r2SCAN+rVV10 gives ScMgTlS₃ (P2/m) an energy of formation of -1.60 eV per atom.